Computed values

* WC (space group P-6m2), P trapped at a vacancy of C: r2SCAN+rVV10 on rescaled r2SCAN geometries (remark: not checked against measurements; the small cell strains the interstitial, raising its energy) log10 of the vacancies per host atom needed to trap half of the P (100 °C) -101.4, log10 of the vacancies per host atom needed to trap half of the P (400 °C) -56.0, log10 of the vacancies per host atom needed to trap half of the P (800 °C) -34.9
* Ni₂Al₃ (space group #164), P at a vacancy trap on the Ni sublattice: r²SCAN (remark: not checked against measurements) log10 of the vacancies per host atom needed to trap half of the P (100 °C) -14.1, log10 of the vacancies per host atom needed to trap half of the P (400 °C) -8.0, log10 of the vacancies per host atom needed to trap half of the P (800 °C) -5.1
* Ti₂AlC (space group #194), P at a vacancy trap on the C sublattice: r²SCAN (remark: not checked against measurements) log10 of the vacancies per host atom needed to trap half of the P (100 °C) -23.2, log10 of the vacancies per host atom needed to trap half of the P (400 °C) -12.7, log10 of the vacancies per host atom needed to trap half of the P (800 °C) -7.9